Within rev-vdW-DF2, an ordered monolayer of the phosphonic acid C8H19O3P (R-PO(OH)2 → RPO3H* + ½ H2, R = octyl) on bare Mo(110) substrate (molecular coverage 3.58 nm⁻², 1 per periodic cell) (remark: this kind of calculation missed its lab check) is found to have a molecular layer thickness, taken as the vertical distance from the uncoated surface's top atom to the layer's top atom, H not counted of 10.2 Å. An ordered monolayer of the thiol C2H6S (R-SH → RS* + ½ H2, R = ethyl) on bare Cu(100) (5.26 molecules per nm², 2 per cell) was studied in rev-vdW-DF2 (remark: this kind of calculation missed its lab check; without the metal adatoms that real thiolates bind), where its molecular layer thickness, taken as the vertical distance from the uncoated surface's top atom to the layer's top atom, H not counted equals 3.5 Å. An ordered monolayer of the sulfonic acid C4H10O3S (R-SO3H → RSO3* + H*, R = butyl, H* on a surface anion) on bare anatase TiO2(101) (2.58 molecules per nm², 1 per cell) was studied in rev-vdW-DF2 (remark: this kind of calculation missed its lab check), where its molecular layer thickness, taken as the vertical distance from the uncoated surface's top atom to the layer's top atom, H not counted equals 4.7 Å. Within rev-vdW-DF2, an ordered monolayer of the thiol C6H5F9S (R-SH → RS* + H*, R = 1H,1H,2H,2H-perfluorohexyl, H* on a surface anion) on uncoated Cu2O(111) substrate (molecular coverage 2.15 nm⁻², 2 per periodic cell) (remark: this kind of calculation missed its lab check; a non-stoichiometric surface may be more stable; includes a rearrangement of the surface) is found to have a molecular layer thickness, taken as the vertical distance from the uncoated surface's top atom to the layer's top atom, H not counted of 6.3 Å. An ordered monolayer of the phosphonic acid C4H11O3P (R-PO(OH)2 → RPO3H* + H*, R = butyl, H* on a surface anion) on bare (0001)-oriented α-Al2O3 substrate (molecular coverage 3.41 nm⁻², 2 per periodic cell) was studied in rev-vdW-DF2 (remark: this kind of calculation missed its lab check; protons moved, so the layer isn't quite the equation's product; includes a rearrangement of the surface), where its molecular layer thickness, taken as the vertical distance from the uncoated surface's top atom to the layer's top atom, H not counted equals 7.0 Å. Within rev-vdW-DF2, an ordered monolayer of the phosphonic acid C2H7O3P (R-PO(OH)2 → RPO3H* + ½ H2, R = ethyl) on bare W(110) substrate (molecular coverage 4.72 nm⁻², 1 per periodic cell) (remark: this kind of calculation missed its lab check) is found to have a molecular layer thickness, taken as the vertical distance from the uncoated surface's top atom to the layer's top atom, H not counted of 5.0 Å. An ordered monolayer of the amine C12H27N (R-NH2 → RNH2*, R = dodecyl) on pristine m-HfO2(-111) (molecular coverage 4.58 nm⁻², 2 per periodic cell) was studied in rev-vdW-DF2 (remark: this kind of calculation missed its lab check), where its molecular layer thickness, taken as the vertical distance from the uncoated surface's top atom to the layer's top atom, H not counted equals 12.7 Å.